Crystal & Symmetry & System & Method & Remark & Result \\
\hline
reconstructed clean β-Ga2O3(010) surface after adsorption of 7.3 HF molecules per nm² & - & 1.37 nm² cell & r2SCAN+rVV10 & a rebuilt layer, which a real surface needn't reach; from a provisional projection & mean F-Ga ICOHP (added F bonded to 1 Ga) -6.53 eV; mean F-Ga bond order ICOBI (added F bonded to 1 Ga) 0.58 \\
hydroxylated wurtzite ZnO(0001) slab carrying 5.6 bridging OH groups per square nanometer & - & band of the antisymmetric C-H stretch of CH3 bonded to Si (6 modes per cell) at the reacting site after the step O-H* + SiMe3(NMe2) → O-SiMe3* + HNMe2, 1.1 nm² cell & PBEsol & such values missed their lab check in r2SCAN+rVV10; the slab has an unscreened polarization field; the product may have lower forms & harmonic wavenumber (intensity-weighted mean) 3022 cm-1 \\
reaction Ru(Me-amd)2(CO)* → Ru(Me-amd)2* + CO* on Al-terminated RuAl(100) & - & Me-amd: N,N'-dimethylacetamidinate & rev-vdW-DF2 & this method puts whole depositions too far uphill & reaction energy (each species adsorbed separately) 1.56 eV \\
Si–O bond cleavage in SiF3-OSiH3 (a cluster model of SiO2) by HF2⁻ in aqueous solution & - & 3 further explicit waters, etchant at 1 mol/L, associative path & ωB97M-V/SMD//B3LYP-D4 & this method missed its lab check & electronic energy of the third intermediate relative to the separated reactants (adduct) -120.1 kJ/mol; electronic energy of the fourth transition state relative to the separated reactants (Si-O breaks) -89.0 kJ/mol; electronic energy of the product complex relative to the separated reactants -124.3 kJ/mol \\
a-Si3N4 with 4.3 NH2/nm² and 4.3 NH/nm² & - & reaction N-H* + TaCl5 → N-TaCl4* + HCl, 1.16 nm² cell, gas at 10 Pa & transition-state theory on optB88-vdW//r2SCAN+rVV10 & r2SCAN+rVV10 missed its lab check on sticking probabilities; includes a surface proton's move; its edge-sharing tetrahedra may be unusually reactive; one patch of a glass that a learned potential made; the adsorbed by-product has given its proton to another atom; the slab has a lower form & log10 of the net rate per site in s⁻¹, ignoring competing reactions (150 °C) 2.0; log10 of the net rate per site in s⁻¹, ignoring competing reactions (250 °C) 3.8; log10 of the net rate per site in s⁻¹, ignoring competing reactions (350 °C) 4.0; log10 of the net rate per site in s⁻¹, ignoring competing reactions (450 °C) 4.0 \\
gaseous InOI & - & name: iodooxoindium & ωB97M-V//ωB97X-D3(BJ) & - & In 5s share of the extra electron's orbital in the relaxed anion 42 %; I 5p share of the extra electron's orbital in the relaxed anion 26 %; In 5p share of the extra electron's orbital in the relaxed anion 17 %; O 2p share of the extra electron's orbital in the relaxed anion 10 %; share of the extra electron's orbital in the relaxed anion that lies outside the free atoms' occupied shells 6 %; root-mean-square radius of the extra electron's orbital in the relaxed anion 2.3 Å \\
Zr4Al3 & P6/mmm & - & RPBE & not checked against measurements & Schottky defect formation energy per formula unit (defects far apart) 13.87 eV; antisite pair formation energy (defects far apart) 2.83 eV; Zr Frenkel pair formation energy (defects far apart) 6.94 eV; Al Frenkel pair formation energy (defects far apart) 5.85 eV \\
cubic BAs & - & C substituting for B (C_B), neutral, 1 unpaired electron, 1e20 defects/cm³, 300 K, relaxation-time approximation & HSE06 (partly with r2SCAN force constants) + T-matrix and Boltzmann transport & the same calculation in r2SCAN missed its lab check; leaves out scattering by the defect's spin or reorientation; rough, as its electronic state depends on the k-points; the force constants are rough & phonon frequency (below which 50% of the heat is carried) 4.0 THz; phonon mean free path (below which 50% of the heat is carried) 260 nm \\
Ni(Me-amd)2 adsorbed on Al/Ni-terminated NiAl(110) precovered with 4.9 CN per nm² & - & 1.64 nm² cell, Me-amd: N,N'-dimethylacetamidinate & optB88-vdW//rev-vdW-DF2 & the same calculation in rev-vdW-DF2 missed its lab check on clean surfaces & adsorption energy (negative if bound) -3.37 eV \\
the reaction CCC* → C2* + C* on Mo(110) & - & - & r2SCAN+rVV10//rev-vdW-DF2 & the same calculation in rev-vdW-DF2 missed its lab check & activation barrier from the adsorbed reactant 0.92 eV \\
AlN(10-10), with one F on each top Al and one H on each top N & - & recoil ejection of NH from the surface, kick along the outward normal to the group NH as a whole, which has 3 N-Al bonds to the surface and whose N lies 1.60 Å below the highest atom, 0.93 nm² cell at 0 K & HSE06 on r2SCAN geometries & not checked against measurements & frozen-atom removal energy (to take neutral NH far away with every atom frozen) 7.89 eV \\
ZrN & Fm-3m & free-standing 1.72 nm thick (111) film, 13 atomic layers, both faces Zr-terminated & PBEsol on rescaled r2SCAN geometries & not checked against measurements & excess energy over the bulk crystal (0 K, surplus atoms referred to Zr metal) 0.165 eV/atom; excess energy per nominal surface area (0 K, surplus atoms referred to Zr metal) 1.92 J/m² \\